Simulation summary

formula	space group	case	theory	remark	A(¹¹B) principal value (smallest in magnitude) [MHz]	principal ¹¹B hyperfine coupling constant with the second-largest absolute value [MHz]	largest-magnitude principal value of A(¹¹B) [MHz]	core-polarization correction to the ¹¹B Fermi-contact hyperfine coupling [MHz]
BN	F-43m	Si on B's site next to a vacancy of B, charge 0, spin 1, about Cs symmetry, nucleus: B with 4 N at 1.52 to 1.58 Å, 1.52 Å from the atom with the most spin	HSE06	in a test radical the isotropic part was over 25% off the all-electron value	-7.18	-11.0	-11.9	1.05